First-principles data

SiF2CH3 on the Si/Ti-terminated (0001) surface of Ti5Si3 / RPBE//rev-vdW-DF2 (remark: the same calculation in rev-vdW-DF2 missed its lab check; the program warned about an electronic state) / formation energy relative to CH4(g), SiH4(g), HF(g) and H2(g): -2.95 eV
Ge, N_Ge–Va_Ge complex, at the measured lattice, charge -2, spin 1/2, about Cs symmetry, nucleus: Ge with 4 Ge at 2.46 to 2.53 Å, 2.53 Å from the atom with the most spin, mean of 2 alike / PBEsol on HSE06 geometries (remark: probably depends on the cell's size; sensitive to the k-mesh; the isotropic part lacks core polarization) / isotropic ⁷³Ge hyperfine constant: -22.7 MHz / b(⁷³Ge) (hyperfine tensor with A∥ = a + 2b): -2.79 MHz